Simulation summary

[r²SCAN] RuO2 in #136, S diffusing interstitially, at the highest saddle for diffusion along [001], S next to 2 O and 1 Ru, host Ru displaced off the lattice sites (remark: run without spin, though r2SCAN would give the crystal moments): shortest S-O distance = 1.68 Å, shortest S-Ru distance = 2.13 Å, distance of S from the nearest ideal O site (an occupied one) = 1.27 Å, distance of S from the nearest vacated Ru site = 1.4 Å